According to r2SCAN-L, cubic ordered Ti0.5Hf0.5Zn2 [F-43m, No. 216] has a computed bandgap energy of 0.00 eV.
At the DFT (PBEsol) level, NiCoO2 [R-3m] (+3.6% biaxial strain in the (0001) plane) shows a min. optical phonon freq. at Γ (imag. as negative) of 190.0 cm-1.
According to vdW-DF-cx, tetragonal Rh2TiY [P4/mmm, No. 123] has an E_f of -0.76 eV per atom.
According to DFT (PBEsol), monoclinic Mo3V2Zr [P2/m, No. 10] has a mean atomic volume of 15.3 Å³/atom.
According to MACE-MPA-0 (machine-learned potential), rhombohedral YCaB2O6 [R-3, No. 148] has an elastic constant C44 of 31.83 GPa, a Hill-averaged Poisson ratio of 0.341, a polycrystalline longitudinal sound velocity of 6.406 km s⁻¹, an aggregate shear-wave velocity V_S of 3.149 km s⁻¹ and a Debye temperature derived from elastic moduli of 448.9 K.
According to evGW0@r2SCAN, monoclinic InMgAgSe3 [Cm, No. 8] has a computed smallest direct gap of 1.262 eV.
According to LDA (VWN), orthorhombic PdSr2O4 [Cmmm, No. 65] has a computed smallest direct gap of 0.827 eV.
At the DFT (r2SCAN) level, trigonal GaNaS2 [P-3m1, No. 164] shows a mean atomic volume of 18.5 Å³/atom.
At the PBEsol+D3 level, BaSr2As2 [P-3m1] (remark: without LO-TO splitting) shows an ω_max(Γ) of 162 cm-1.
At the MACE-MPA-0 (machine-learned potential) level, HfZr2TiN4 [Cmmm] shows a bulk modulus K of 259 GPa.
According to DFT (r2SCAN), MgCdS2 [R3m] (at 1.5 GPa) has a mean atomic volume of 23.4 Å³/atom.
At the DFT (r2SCAN) level, cubic PbGaFe [F-43m, No. 216] (remark: not the ground state) shows a calculated density of 8.995 g/cm3, a mean distance to the closest neighbouring atom of 2.712 Å, a cell length a of 6.263 Å and an average distance from the Pb site to its 4 nearest neighbors of 2.712 Å.
At the hybrid DFT (HSE06) level, orthorhombic Be2PN3 [Cmc21, No. 36] shows a computed bandgap energy of 6.33 eV.
According to HSE06+D3, rhombohedral Cu2TeBr6 [R-3, No. 148] (uniaxial strain ε = -2.4% along [1-100]) has a mean distance to the closest neighbouring atom of 2.409 Å, a minimum first-shell distance around Te of 2.716 Å and a distance from Te to its farthest first-shell neighbor of 2.728 Å.
At the DFT (PBEsol) level, rhombohedral Al3GaAsSb3 [R3m, No. 160] shows a mean atomic volume of 27.4 Å³/atom.
At the r2SCAN+D4 level, orthorhombic ZnCd2MgSe4 [Amm2, No. 38] shows a computed smallest direct gap of 1.562 eV.
According to r2SCAN+D3(BJ)-ATM, trigonal Cd2ZnS3 [P-3m1, No. 164] (remark: without LO-TO splitting) has an ω_max(Γ) of 295 cm-1.
At the DFT (r2SCAN) level, chalcopyrite zinc tin antimonide (ε_biax = +1.2% in the (001) plane) shows a mean atomic volume of 31.9 Å³/atom.
At the hybrid DFT (HSE06) level, orthorhombic AlWMo [Fmm2, No. 42] shows a near-Fermi-level density of states (DOS, window half-width ≈ 0.2 eV) of 0.566 states/eV per atom.
According to PBEsol+D3, MgZnSeTe [R3m] has a hole eff. mass (directional harmonic avg.) of 0.249 m0.
According to EV93, Zn3SnO [Pm-3m] has a near-Fermi-level density of states (DOS, window half-width ≈ 0.2 eV) of 0.353 states/eV per atom.
At the DFT (PBEsol) level, Hf2VSe4Te2 [P3m1] shows a magnetization M of 0.13 μB per atom.
According to HSE12s, rhombohedral SnGe3S2Se2 [R3m, No. 160] (at 3 GPa) has a mean atomic volume of 21.6 Å³/atom.
At the hybrid DFT (HSE06) level, tetragonal ordered Mo0.75W0.25O3 [P4, No. 75] shows a highest Γ-point phonon frequency of the simulation cell of 1085 cm-1.
According to DFT (r2SCAN), monoclinic Al4PdIr [C2/m, No. 12] has an E_f of -0.69 eV per atom.
At the DFT (r2SCAN) level, monoclinic GaInSTe2 [Cc, No. 9] (ε_biax = -1% in the (001) plane) shows a distance from Te to its farthest first-shell neighbor of 2.852 Å and an out-of-plane strain ε_⊥ for the (001) orientation of 0.322 %.
According to hybrid DFT (HSE06), trigonal tribarium diantimonide [P-3m1, No. 164] (lattice fixed to that of Ba3Bi2) has a computed bandgap energy of 0.80 eV.
At the DFT (r2SCAN) level, Al2PAs [R-3m] shows a hole eff. mass (directional harmonic avg.) of 0.200 m0.
At the DFT (r2SCAN) level, tetragonal AlPdMg4 [I422, No. 97] shows a near-Fermi-level density of states (DOS, window half-width ≈ 0.2 eV) of 0.301 states/eV per atom, an unscreened plasma energy averaged over polarisation directions of 5.800 eV, a bare in-plane plasma frequency ω_p,ab of 5.935 eV, a free-carrier plasma energy in the c direction of 5.521 eV, a direction-averaged ρλ of 13.99 10⁻¹⁶ Ω m² and an ab-plane ρ × λ of 13.32 10⁻¹⁶ Ω m².
At the DFT (PBEsol) level, rhombohedral CoNaF6 [R-3, No. 148] (remark: doubtful: two programs disagree under PBEsol) shows a mean atomic volume of 13.4 Å³/atom.
At the rVV10 level, monoclinic SnSH2 [Cm, No. 8] (lattice fixed to that of GeSH2) shows a mean distance to the closest neighbouring atom of 1.662 Å and an average distance from the Sn site to its 3 nearest neighbors of 2.573 Å.
According to DFT (r2SCAN), HfTiSnO6 [P312] (remark: without LO-TO splitting) has an ω_max(Γ) of 729 cm-1.